First-principles data

harmonic transition-state theory on rev-vdW-DF2 run on reaction Ru(hfac)2(CO)2* → Ru(hfac)(CO)2* + hfac* on Ru(0001) precovered with 5.0 O per nm², 1.59 nm² cell, hfac: hexafluoroacetylacetonate (remark: this method missed its lab check on clean surfaces' barriers; the barrier may be too high, as the path starts above the reactants' lowest state; any barrier to entering the layer is left out; DFT didn't follow the whole path; may be too fast, as any rise to the separated fragments isn't counted) finished: base-10 logarithm of the reaction probability per incident gas molecule at 300 °C, if not blocked by the layer = 0.0
harmonic transition-state theory on rev-vdW-DF2 run on surface reaction MoOF4_ads → MoOF3_ads + F_ads on Mo(110) with 10.7 × 10¹⁴ cm⁻² of preadsorbed O, surface cell area 1.12 nm² (remark: this method missed its lab check on clean surfaces' barriers; the layer has a lower arrangement that the search missed; the layer rearranges into a higher form than its reference, and a lower one may exist) finished: base-10 logarithm of the reaction probability per incident gas molecule at 300 °C, if not blocked by the layer = 0.0
harmonic transition-state theory on RPBE//rev-vdW-DF2 run on the reaction CH3OH* → CH3* + OH* on Ir(211) precovered with 1.6 hfac per nm², 1.82 nm² cell, hfac: hexafluoroacetylacetonate (remark: any barrier to entering the layer is left out) finished: base-10 logarithm of the reaction probability per incident gas molecule at 300 °C, if not blocked by the layer = -10.9
harmonic transition-state theory on RPBE//rev-vdW-DF2 run on reaction Rh(EtCp)(cod)* → Rh(EtCp)* + cod* on Rh(211) precovered with 1.1 (EtCp) per nm², 1.78 nm² cell, cod: 1,5-cyclooctadiene (remark: DFT didn't follow the whole path; may be too fast, as any rise to the separated fragments isn't counted) finished: base-10 logarithm of the reaction probability per incident gas molecule at 300 °C, if not blocked by the layer = -19.0